* (10-1)-oriented triclinic Na4CoO4 surface (space group P-1), outermost layer Na, subsurface NaO: r2SCAN+U direction-averaged surface stress (tensile positive) 0.2 N/m
* tetragonal Al2TeSe2 (space group I41md), V_Se: r2SCAN+rVV10 with HSE06 band edges zero-phonon line (ZPL) for hole capture at q = -1 2.02 eV, Franck–Condon shift for hole capture at charge -1 0.50 eV, mean phonon energy Eph for capture of a hole by the -1 charge state 31 meV, Huang–Rhys factor (lower bound) for hole capture in the -1 charge state 16.3, classical nonradiative hole-trapping barrier (defect charge -1 before capture) 1.16 eV, luminescence peak if a centre of charge -1 captures a hole radiatively 1.52 eV
* (01-15)-oriented rhombohedral BaCa2V2O8 surface (space group R-3), outermost layer O, subsurface O and O, from the bulk band edges: HSE06 IP 8.22 eV
* (101)-oriented orthorhombic Ca2Cu2Ga surface (space group Immm), outermost layer half a plane of Cu, subsurface Ca: r²SCAN surface energy γ 0.98 J m⁻²
* rock-salt BaTe (space group Fm-3m), (210) surface, ending in half a plane of BaTe over BaTe, from the bulk band edges: r2SCAN+rVV10 IP 4.59 eV; vs experiment: BaTe (cubic, Fm-3m): ionisation energy = 4.8 eV (298 K, photoelectric threshold)
* Sr0.25Ca0.75V4O9 (space group P4/n), configurationally random alloy: r2SCAN+U formation energy from the elements -2.65 eV/atom
* Y4C5 (space group Pbam), dilute Zn solute: r²SCAN (remark: it replaces C) solution enthalpy at the solid solubility limit 2.07 eV, volume change ΔV 12.0 Å³ per solute atom
* HfZrO4 (space group Pc), Ga on Hf's site next to Y on Zr's site, an ordered alloy: HSE06 (remark: the host may rearrange around Ga_Hf–Y_Zr(+1); the host may rearrange around Ga_Hf(+1)) E_bind (energy cost of separating the pair) for (Ga_Hf-Y_Zr)^+1 from Ga_Hf^+1 + Y_Zr^0 1.22 eV